First-principles data

orthorhombic Mg₂ZrIn₅ (space group C222)
functional: vdW-DF2
volume: 26.5 Å³ per atom

monoclinic SnWMoTe₆ (space group Cm)
functional: DFT-r2SCAN
remark: doubtful: it includes the strain energy of another functional's geometry
energy of formation: -0.04 eV per atom

cubic TaRhSn (space group F4̄3m), (001) plane strained biaxially by +1.5%
functional: DFT-PBEsol
volume: 19.4 Å³ per atom

Al4P3N (space group P-43m)
functional: DFT-r2SCAN
density: 2.559 g/cm³
mean distance to the nearest neighbour: 2.126 Å
lattice constant a: 5.185 Å
mean distance from P to its 4 nearest neighbours: 2.340 Å
mean distance from N to its 4 nearest neighbours: 1.998 Å

tetragonal ZnTl₂Se₄ (space group I4̄)
functional: r²SCANh
calculated band gap: 1.05 eV

CrCoNi2 (space group P4/mmm), on the lattice of CrCoPt2
functional: HISS
remark: doubtful: it relaxed to a cell whose proportions differ from the given one's by over 8%; without LO-TO splitting
top optical phonon: 232 cm⁻¹

tetragonal LaCo₂Ge₂ (space group I4/mmm)
functional: SOGGA
density of states within about 0.2 eV of the Fermi level: 0.880 states/eV per atom

CaYCuGa (space group F-43m)
functional: SG4
density of states within about 0.2 eV of the Fermi level: 0.585 states/eV per atom
mean Fermi velocity: 4.765 10⁵ m/s
Drude plasma energy (mean over directions): 4.607 eV
resistivity times mean free path, ρλ (mean over directions): 12.56 10⁻¹⁶ Ω m²